First-principles data

compound; space group; method; calculated minimum direct energy gap [eV]
monoclinic KNaCoCl4; P2_1/m; r2SCAN+U+rVV10; 3.71
RbHgUCl6; P-31c; DFT-HSE06; 1.46